Relaxed structures from a DFT study of Br on S's site in Ge4Se3S (P-1)

They can include metastable forms and reference structures, such as a clean host or a free molecule. Learned potentials proposed many of the starting structures, and made any amorphous part.

A periodic cell (BrGe32S7Se24, charge +1), relaxed in r2SCAN+rVV10:
64
Lattice="-11.7588 0.0165 -0.0215 3.5389 -2.9523 -10.8487 -3.7098 -11.5476 0.0072" pbc="T T T"
Ge -11.766 -13.409 -9.57
Ge -5.893 -13.433 -9.565
Ge -1.019 -7.629 -9.575
Ge -9.311 -10.567 -9.465
Ge -3.45 -10.631 -9.496
Ge -6.962 -7.646 -9.501
Ge 1.338 -4.775 -9.464
Ge -4.539 -4.774 -9.427
Se -3.531 -8.061 -9.252
Se -8.388 -13.808 -9.247
Se -2.508 -13.796 -9.238
Se -5.972 -10.905 -9.242
Se -0.077 -10.895 -9.238
Se -9.438 -8.031 -9.244
Se -7.053 -5.122 -9.249
Se -1.181 -5.115 -9.234
S -8.863 -10.92 -7.083
S -2.996 -10.901 -7.118
Se -0.663 -7.975 -7.06
S -9.972 -5.119 -7.111
S -4.095 -5.121 -7.052
Se -7.631 -2.194 -7.07
Se -1.748 -2.205 -7.055
Se -6.543 -7.979 -7.008
Ge -0.614 -10.516 -6.765
Ge -7.592 -4.731 -6.779
Ge -8.827 -13.328 -6.736
Ge -2.936 -13.315 -6.74
Ge -6.478 -10.548 -6.744
Ge -9.913 -7.519 -6.742
Ge -1.692 -4.739 -6.745
Ge -4.061 -7.503 -6.637
Ge -12.741 -12.441 -4.151
Ge -10.228 -9.706 -4.151
Ge -7.893 -6.95 -4.177
Ge -5.412 -4.009 -4.167
Ge -3.115 -1.186 -4.19
Ge -4.36 -9.743 -4.133
Ge -2.058 -6.953 -4.111
Ge 0.156 -3.98 -4.121
Se -4.317 -12.287 -3.862
Se -11.317 -6.466 -3.854
Se -5.37 -6.544 -3.876
Se -10.228 -12.242 -3.846
S -1.977 -9.364 -3.777
S -7.844 -9.348 -3.809
S -3.02 -3.608 -3.809
Br -8.975 -3.53 -3.842
Se -10.772 -9.329 -1.661
Se -11.847 -3.558 -1.651
Se -9.447 -0.67 -1.653
Se -3.561 -0.708 -1.685
Se -4.883 -9.378 -1.647
Se -8.314 -6.54 -1.627
Se -2.465 -6.474 -1.619
Se -5.875 -3.622 -1.631
Ge -13.286 -9.685 -1.402
Ge -7.406 -9.722 -1.422
Ge -2.616 -3.932 -1.391
Ge -0.202 -1.035 -1.35
Ge -4.958 -6.856 -1.345
Ge -10.833 -6.812 -1.333
Ge -6.045 -1.094 -1.341
Ge -8.184 -4.195 -0.701

A periodic cell (BrGe72S17Se54, charge +1), relaxed in r2SCAN+rVV10:
144
Lattice="7.2487 8.5952 -10.8559 7.1351 8.7137 10.8612 10.3895 -8.62 10.8881" pbc="T T T"
S 5.501 6.393 -7.077
Se 7.831 9.32 -7.02
Ge 7.89 6.763 -6.767
Ge 10.357 9.722 -6.735
Ge 7.588 4.61 -4.109
Ge 10.043 7.566 -4.099
Se 10.11 5.018 -3.846
S 12.425 7.962 -3.786
Se 10.587 2.149 -1.626
Se 4.692 2.172 -1.643
Se 7.157 4.958 -1.568
Se 13.014 5.054 -1.616
Se 9.609 7.924 -1.567
Se 11.907 10.846 -1.633
Ge 2.17 1.838 -1.43
Ge 8.064 1.815 -1.413
Ge 13.929 1.824 -1.412
Ge 12.871 7.597 -1.409
Ge 11.769 13.387 -1.425
Ge 4.624 4.701 -1.329
Ge 10.509 4.679 -1.345
Ge 9.406 10.463 -1.329
Ge 7.287 7.338 -0.669
Ge 10.951 6.846 1.331
Ge 6.052 1.037 1.351
Ge 11.938 1.041 1.355
Ge 17.821 1.037 1.369
Ge 8.499 3.818 1.409
Ge 14.38 3.912 1.437
Ge 16.734 6.824 1.366
Ge 13.304 9.697 1.442
Ge 15.651 12.59 1.363
Se 3.545 0.682 1.631
Se 9.426 0.67 1.64
Se 15.305 0.678 1.641
Se 5.971 3.575 1.644
Se 11.852 3.579 1.645
Se 8.406 6.415 1.607
Se 14.227 6.456 1.647
Se 13.139 12.234 1.636
Se 15.56 15.127 1.622
Se 17.741 3.573 1.66
Se 10.776 9.365 1.65
Se 16.642 9.355 1.658
S 4.129 -2.217 3.815
S 10.016 -2.232 3.816
S 14.813 3.545 3.807
S 3.065 3.552 3.799
S 8.93 3.56 3.784
Se 11.248 6.481 3.84
S 7.84 9.34 3.807
S 13.725 9.329 3.815
Se 10.177 12.257 3.849
Se 6.46 0.71 3.858
Se 12.341 0.701 3.857
Se 5.377 6.489 3.858
Se 17.146 6.474 3.871
Se 16.052 12.259 3.872
Ge 6.517 -1.842 4.142
Ge 12.397 -1.848 4.133
Ge 8.985 1.129 4.133
Ge 14.872 1.116 4.125
Ge 5.449 3.917 4.136
Ge 11.319 3.929 4.128
Ge 17.194 3.926 4.135
Ge 13.78 6.906 4.141
Ge 10.247 9.708 4.14
Ge 16.111 9.705 4.15
Ge 12.7 12.687 4.123
Ge 18.58 12.667 4.14
Ge 7.868 6.948 4.166
Ge 6.196 -3.987 6.743
Ge 14.296 -1.068 6.749
Ge 8.678 -1.031 6.738
Ge 5.107 1.791 6.733
Ge 10.98 1.777 6.744
Ge 16.864 2.019 6.746
Ge 7.578 4.761 6.744
Ge 13.459 4.754 6.737
Ge 15.795 7.544 6.743
Ge 12.376 10.53 6.732
Ge 18.255 10.515 6.742
Ge 12.04 -4.019 6.771
Ge 19.359 4.778 6.766
Ge 9.902 7.561 6.75
Ge 21.654 7.558 6.769
Se 8.725 -3.578 7.022
Se 14.567 -3.569 7.047
Se 7.63 2.21 7.007
Se 13.506 2.201 7.015
Se 19.377 2.218 7.045
Se 12.424 7.98 7.007
Se 18.315 7.963 7.026
S 11.072 -0.648 7.085
Br 16.899 -0.634 7.072
S 9.966 5.136 7.066
S 15.852 5.11 7.083
S 21.736 5.135 7.091
S 14.765 10.9 7.072
S 20.639 10.898 7.075
Se 9.206 -6.449 9.246
Se 8.151 -0.671 9.221
Se 14.009 -0.675 9.24
Se 10.552 2.232 9.235
Se 16.425 2.226 9.241
Se 7.048 5.107 9.224
Se 12.925 5.096 9.224
Se 9.472 8.009 9.232
Se 15.352 7.982 9.229
Se 11.631 -3.554 9.261
Se 18.809 5.1 9.253
Se 21.228 7.997 9.259
Ge 10.398 4.774 9.437
Ge 9.117 -3.915 9.531
Ge 11.482 -1.009 9.476
Ge 8.044 1.862 9.511
Ge 13.905 1.87 9.512
Ge 16.281 4.77 9.47
Ge 6.96 7.643 9.504
Ge 12.842 7.629 9.511
Ge 18.717 7.634 9.535
Ge 14.27 3.994 12.223
Ge 20.168 3.976 12.231
Ge 13.019 -4.713 12.315
Ge 15.352 -1.779 12.266
Ge 11.915 1.085 12.306
Ge 17.786 1.087 12.34
Ge 16.708 6.843 12.306
Ge 22.594 6.846 12.303
Ge 10.841 6.853 12.3
Se 12.864 -2.161 12.504
Se 15.268 0.75 12.525
Se 11.763 3.626 12.501
Se 17.65 3.61 12.503
Se 14.183 6.525 12.512
Se 20.067 6.509 12.516
S 12.352 0.718 14.678
Se 14.685 3.651 14.727
Ge 12.421 -1.702 15.008
Ge 14.733 1.103 15.019
Ge 17.21 4.059 15.006
Ge 16.868 1.92 17.622
Se 16.935 -0.634 17.886
S 19.257 2.282 17.947

A periodic cell (BrGe32S7Se24, charge +1), relaxed in HSE06:
64
Lattice="-11.7588 0.0165 -0.0215 3.5389 -2.9523 -10.8487 -3.7098 -11.5476 0.0072" pbc="T T T"
Ge -11.768 -13.405 -9.565
Ge -5.89 -13.427 -9.554
Ge -1.022 -7.624 -9.571
Ge -9.311 -10.561 -9.465
Ge -3.45 -10.632 -9.496
Ge -6.97 -7.636 -9.493
Ge 1.34 -4.773 -9.466
Ge -4.544 -4.766 -9.426
Se -3.535 -8.058 -9.257
Se -7.056 -5.113 -9.254
Se -8.386 -13.801 -9.246
Se -2.507 -13.796 -9.235
Se -5.971 -10.899 -9.238
Se -0.076 -10.891 -9.238
Se -9.443 -8.026 -9.245
Se -1.179 -5.109 -9.235
S -8.866 -10.921 -7.095
S -3 -10.896 -7.126
Se -0.676 -7.975 -7.063
S -9.972 -5.121 -7.125
S -4.103 -5.121 -7.064
Se -7.64 -2.187 -7.074
Se -1.757 -2.203 -7.052
Se -6.561 -7.975 -7.007
Ge -0.622 -10.512 -6.775
Ge -9.923 -7.516 -6.751
Ge -7.597 -4.724 -6.786
Ge -1.706 -4.737 -6.756
Ge -8.836 -13.322 -6.743
Ge -2.945 -13.305 -6.749
Ge -6.489 -10.543 -6.75
Ge -4.078 -7.496 -6.66
Ge -12.719 -12.448 -4.155
Ge -7.885 -6.95 -4.156
Ge -3.107 -1.189 -4.175
Ge -10.217 -9.704 -4.139
Ge -4.355 -9.746 -4.122
Ge -2.052 -6.968 -4.111
Ge -5.405 -4.002 -4.141
Ge 0.163 -3.996 -4.122
Se -4.308 -12.287 -3.857
Se -11.311 -6.479 -3.851
Se -5.364 -6.538 -3.873
Se -10.208 -12.24 -3.843
S -1.975 -9.37 -3.766
S -7.841 -9.344 -3.794
S -3.02 -3.601 -3.797
Br -8.989 -3.527 -3.844
Se -10.771 -9.341 -1.657
Se -11.85 -3.569 -1.661
Se -9.447 -0.669 -1.667
Se -3.56 -0.706 -1.683
Se -4.882 -9.388 -1.645
Se -8.316 -6.557 -1.611
Se -2.468 -6.479 -1.628
Se -5.852 -3.62 -1.611
Ge -13.283 -9.691 -1.403
Ge -7.403 -9.722 -1.418
Ge -4.957 -6.866 -1.351
Ge -2.61 -3.94 -1.397
Ge -0.194 -1.051 -1.36
Ge -10.835 -6.824 -1.334
Ge -6.045 -1.091 -1.343
Ge -8.168 -4.204 -0.71

A periodic cell (BrGe32S7Se24, net moment 1 μB), relaxed in HSE06:
64
Lattice="-11.7588 0.0165 -0.0215 3.5389 -2.9523 -10.8487 -3.7098 -11.5476 0.0072" pbc="T T T"
Ge -11.767 -13.404 -9.574
Ge -5.891 -13.424 -9.564
Ge -1.03 -7.624 -9.582
Ge -9.318 -10.563 -9.472
Ge -3.448 -10.627 -9.504
Ge -6.968 -7.633 -9.503
Ge 1.329 -4.778 -9.475
Ge -4.536 -4.775 -9.427
Se -8.389 -13.804 -9.255
Se -3.544 -8.057 -9.264
Se -7.055 -5.104 -9.256
Se -2.508 -13.797 -9.24
Se -5.974 -10.894 -9.249
Se -0.087 -10.891 -9.24
Se -9.443 -8.027 -9.248
Se -1.191 -5.107 -9.234
S -8.862 -10.91 -7.094
S -2.994 -10.902 -7.122
Se -0.676 -7.974 -7.064
S -9.97 -5.121 -7.123
Se -7.645 -2.192 -7.068
Se -6.568 -7.977 -7.005
S -4.109 -5.111 -7.046
Se -1.765 -2.203 -7.048
Ge -0.619 -10.516 -6.76
Ge -7.594 -4.734 -6.781
Ge -8.841 -13.319 -6.744
Ge -2.95 -13.309 -6.742
Ge -6.484 -10.544 -6.747
Ge -9.923 -7.518 -6.744
Ge -1.711 -4.741 -6.742
Ge -4.081 -7.496 -6.636
Ge -12.729 -12.448 -4.162
Ge -7.878 -6.954 -4.17
Ge -5.393 -4 -4.16
Ge -3.098 -1.198 -4.183
Ge -10.215 -9.699 -4.149
Ge -4.356 -9.739 -4.133
Ge -2.053 -6.97 -4.107
Ge 0.134 -3.985 -4.122
Se -4.301 -12.284 -3.863
Se -5.351 -6.535 -3.88
Se -10.214 -12.234 -3.846
S -7.837 -9.351 -3.8
S -1.974 -9.382 -3.775
Se -11.313 -6.466 -3.849
Br -8.996 -3.551 -3.845
S -3.007 -3.615 -3.795
Se -10.762 -9.346 -1.657
Se -9.445 -0.66 -1.66
Se -3.556 -0.708 -1.684
Se -4.874 -9.386 -1.642
Se -8.298 -6.562 -1.619
Se -2.472 -6.473 -1.617
Se -11.852 -3.575 -1.647
Se -5.848 -3.623 -1.616
Ge -13.28 -9.684 -1.398
Ge -7.397 -9.716 -1.408
Ge -2.615 -3.928 -1.372
Ge -0.194 -1.05 -1.352
Ge -4.961 -6.862 -1.336
Ge -10.815 -6.828 -1.325
Ge -6.038 -1.095 -1.335
Ge -8.168 -4.194 -0.727

A periodic cell (BrGe32S7Se24, charge +1), relaxed in DD-RSH-CAM:
64
Lattice="-11.7588 0.0165 -0.0215 3.5389 -2.9523 -10.8487 -3.7098 -11.5476 0.0072" pbc="T T T"
Ge -11.768 -13.406 -9.576
Ge -5.891 -13.427 -9.565
Ge -1.022 -7.625 -9.581
Ge -9.309 -10.565 -9.469
Ge -3.447 -10.634 -9.5
Ge -6.97 -7.637 -9.502
Ge 1.342 -4.775 -9.47
Ge -4.542 -4.769 -9.429
Se -7.058 -5.111 -9.257
Se -8.389 -13.801 -9.245
Se -2.51 -13.795 -9.234
Se -5.972 -10.897 -9.239
Se -0.078 -10.89 -9.239
Se -3.536 -8.059 -9.249
Se -9.446 -8.027 -9.244
Se -1.181 -5.107 -9.236
S -8.868 -10.919 -7.09
S -3.001 -10.896 -7.122
Se -0.679 -7.972 -7.062
S -9.973 -5.121 -7.121
S -4.103 -5.12 -7.059
Se -7.643 -2.185 -7.074
Se -1.76 -2.2 -7.052
Se -6.564 -7.973 -7.006
Ge -0.623 -10.512 -6.767
Ge -7.597 -4.725 -6.779
Ge -8.836 -13.321 -6.731
Ge -2.946 -13.304 -6.737
Ge -6.489 -10.543 -6.741
Ge -9.922 -7.515 -6.739
Ge -1.706 -4.737 -6.748
Ge -4.077 -7.494 -6.64
Ge -12.72 -12.45 -4.168
Ge -7.886 -6.952 -4.17
Ge -5.404 -4.001 -4.153
Ge -3.106 -1.19 -4.187
Ge -10.217 -9.706 -4.149
Ge -4.354 -9.746 -4.13
Ge -2.051 -6.97 -4.12
Ge 0.163 -3.994 -4.133
Se -4.305 -12.288 -3.858
Se -11.307 -6.48 -3.854
Se -5.362 -6.54 -3.873
Se -10.205 -12.244 -3.845
S -1.974 -9.372 -3.77
S -7.84 -9.347 -3.799
S -3.018 -3.602 -3.802
Br -8.987 -3.531 -3.846
Se -10.77 -9.343 -1.657
Se -11.848 -3.57 -1.66
Se -9.445 -0.67 -1.669
Se -3.557 -0.705 -1.685
Se -4.88 -9.39 -1.644
Se -8.313 -6.555 -1.616
Se -2.465 -6.478 -1.628
Se -5.853 -3.622 -1.613
Ge -13.285 -9.69 -1.399
Ge -7.405 -9.718 -1.414
Ge -2.612 -3.936 -1.393
Ge -0.194 -1.05 -1.35
Ge -4.955 -6.865 -1.341
Ge -10.833 -6.823 -1.326
Ge -6.044 -1.091 -1.334
Ge -8.172 -4.201 -0.7

A periodic cell (BrGe32S7Se24, net moment 1 μB), relaxed in DD-RSH-CAM:
64
Lattice="-11.7588 0.0165 -0.0215 3.5389 -2.9523 -10.8487 -3.7098 -11.5476 0.0072" pbc="T T T"
Ge -11.768 -13.406 -9.584
Ge -5.891 -13.426 -9.575
Ge -1.029 -7.626 -9.592
Ge -9.314 -10.566 -9.477
Ge -3.445 -10.629 -9.508
Ge -6.968 -7.635 -9.513
Ge 1.332 -4.78 -9.478
Ge -4.533 -4.775 -9.43
Se -8.391 -13.802 -9.255
Se -3.545 -8.056 -9.255
Se -7.056 -5.104 -9.258
Se -2.511 -13.796 -9.239
Se -5.975 -10.893 -9.249
Se -0.087 -10.89 -9.24
Se -9.445 -8.027 -9.248
Se -1.192 -5.107 -9.235
S -8.864 -10.909 -7.09
S -2.995 -10.901 -7.118
Se -0.679 -7.97 -7.062
S -9.972 -5.12 -7.119
Se -7.648 -2.188 -7.068
Se -6.571 -7.973 -7.005
S -4.11 -5.111 -7.042
Se -1.769 -2.199 -7.048
Ge -0.62 -10.515 -6.753
Ge -7.595 -4.733 -6.775
Ge -8.84 -13.318 -6.733
Ge -2.95 -13.309 -6.731
Ge -6.485 -10.543 -6.738
Ge -9.922 -7.518 -6.733
Ge -1.712 -4.74 -6.735
Ge -4.081 -7.495 -6.619
Ge -12.732 -12.45 -4.173
Ge -10.215 -9.701 -4.158
Ge -7.879 -6.955 -4.183
Ge -5.391 -4 -4.171
Ge -3.098 -1.198 -4.195
Ge -4.355 -9.74 -4.14
Ge -2.053 -6.971 -4.116
Ge 0.133 -3.984 -4.131
Se -4.297 -12.288 -3.864
Se -11.308 -6.469 -3.851
Se -5.348 -6.539 -3.88
Se -10.212 -12.24 -3.848
S -7.836 -9.353 -3.804
S -1.972 -9.383 -3.779
Br -8.994 -3.554 -3.846
S -3.004 -3.616 -3.8
Se -10.762 -9.346 -1.657
Se -9.444 -0.662 -1.661
Se -3.553 -0.708 -1.684
Se -4.873 -9.386 -1.641
Se -8.295 -6.56 -1.624
Se -2.469 -6.473 -1.617
Se -11.852 -3.573 -1.647
Se -5.847 -3.625 -1.619
Ge -13.283 -9.683 -1.393
Ge -7.4 -9.713 -1.404
Ge -2.618 -3.925 -1.368
Ge -4.961 -6.86 -1.325
Ge -10.815 -6.826 -1.316
Ge -6.039 -1.095 -1.327
Ge -0.195 -1.047 -1.342
Ge -8.17 -4.192 -0.716
